{"compound": "VPBr", "space_group": "P-6m2", "system": "on the lattice of TaPBr", "method": "LDA", "D(E) averaged from about 0.2 eV below to about 0.2 eV above EF [states/eV per atom]": 1.015}
{"compound": "Ge1 Ti1 Y1", "space_group": "P4/nmm", "system": "under biaxial strain of +2.4% in the (001) plane", "method": "PBEsol", "D(E) averaged from about 0.2 eV below to about 0.2 eV above EF [states/eV per atom]": 1.056, "strain energy [meV atom⁻¹]": 12.68, "average in-plane stress (tensile positive) [GPa]": 4.288}
{"compound": "Ag1 Co1 Y2", "space_group": "P4/mmm", "system": "keeping the Ca2CoAg lattice", "method": "r2SCAN", "D(E) averaged from about 0.2 eV below to about 0.2 eV above EF [states/eV per atom]": 0.622, "mean carrier speed at the Fermi energy [10⁵ m/s]": 5.158, "spin polarisation of the electronic states near the Fermi level [%]": 15.05, "largest local spin magnetic moment μ_spin [μ_B]": 1.480}
{"compound": "ZrTi3Si4", "space_group": "Pmm2", "method": "PBEsol", "remark": "doubtful", "D(E) averaged from about 0.2 eV below to about 0.2 eV above EF [states/eV per atom]": 0.494}
{"compound": "Co2 Rh1 Ru1", "space_group": "P3m1", "system": "under biaxial strain of -1.5% in the (0001) plane", "method": "PBE", "D(E) averaged from about 0.2 eV below to about 0.2 eV above EF [states/eV per atom]": 1.014, "mean carrier speed at the Fermi energy [10⁵ m/s]": 3.764, "spin polarisation of the electronic states near the Fermi level [%]": -10.12, "largest local spin magnetic moment μ_spin [μ_B]": 1.762}
{"compound": "Ag3 Cd1 Sn1 Zn3", "space_group": "Pmm2", "system": "+1.6% biaxial (100) strain at constant perpendicular cell length", "method": "PBEsol", "remark": "doubtful: the k-mesh, or the interpolation on it, may be too coarse", "D(E) averaged from about 0.2 eV below to about 0.2 eV above EF [states/eV per atom]": 0.310}
{"compound": "Ge2 O1 Te1 Zr2", "space_group": "P4mm", "system": "at 7.5 gigapascals", "method": "PBEsol", "remark": "doubtful: the average over energy may be far from the value at the Fermi level itself, and can even change the other way", "D(E) averaged from about 0.2 eV below to about 0.2 eV above EF [states/eV per atom]": 0.164}
{"compound": "Mo1 Si1", "space_group": "P213", "system": "under biaxial strain of +2.4% in the (110) plane", "method": "PBEsol", "D(E) averaged from about 0.2 eV below to about 0.2 eV above EF [states/eV per atom]": 0.730}